crystal & symmetry & system & theory & remark & result \\
\hline
F$_2$ adsorption on clean P4_2/mnm TiO$_2$(110) & - & coverage 0.87 per nm², reacted: split into 2 × F (on Ti), 1 F-F bond opened & rev-vdW-DF2//r²SCAN+rVV10 & not checked against measurements; depends on the slab's thickness; other products may be lower & reactive adsorption energy from the gas (negative if exothermic) -3.19 eV \\
CaF2 & Fm-3m & Y on Ca's site next to interstitial F, in its lowest form at each charge & HSE06 & the supercell may bias an open shell's anisotropy; not checked against measurements & transition level above the valence band top at a hydrostatic volume change of -1.5% (+1/0) 1.382 eV; transition level above the valence band top at a hydrostatic volume change of +1.5% (+1/0) 1.431 eV; transition level above the valence band top at -2% biaxial strain in the (001) plane in the most favourable orientation (+1/0) 1.299 eV; transition level above the valence band top at +2% biaxial strain in the (001) plane in the most favourable orientation (+1/0) 1.336 eV; transition level above the valence band top at -1% strain under uniaxial stress along [110] in the most favourable orientation (+1/0) 1.410 eV; transition level above the valence band top at +1% strain under uniaxial stress along [110] in the most favourable orientation (+1/0) 1.412 eV \\
MgO & Fm$\bar{3}$m & substitutional boron impurity at the magnesium site next to a substitutional scandium impurity at the magnesium site, lowest-energy configuration for each charge state & DD-r²SCAN & not checked against measurements & relaxation volume (charge +2, Fermi level at the valence band top) 7.8 Å³; relaxation volume (charge +2, Fermi level at the conduction band bottom) 28.5 Å³; slope of the formation energy with tensile biaxial strain in the (001) plane (charge +2, Fermi level at the valence band top, minimum over orientations) -128 meV/%; slope of the formation energy with tensile biaxial strain in the (001) plane (charge +2, Fermi level at the valence band top, maximum over orientations) -113 meV/%; slope of the formation energy with tensile strain under uniaxial stress along [110] (charge +2, Fermi level at the valence band top, minimum over orientations) -84 meV/%; slope of the formation energy with tensile strain under uniaxial stress along [110] (charge +2, Fermi level at the valence band top, maximum over orientations) -35 meV/% \\
a-In-Zn-O (cation ratio In:Zn = 1:2) & - & Zn atom (bonded to 4 O; 2.54 Å from the defect) at interstitial H (charge -1; as a hydroxyl; nearest metals Zn at 2.2 Å, Zn at 2.4 Å, Zn at 2.5 Å, Zn at 2.5 Å and Zn at 2.6 Å) & r2SCAN & such values missed their lab check; a learned potential made the glass; it may ionize in a larger cell; metals trap two of the electrons, and in HSE06 such forms are almost never as stable as charge +1; includes a lasting rearrangement of the glass & quadrupole coupling C_Q of ⁶⁷Zn 19.5 MHz; field-gradient asymmetry η 0.74 \\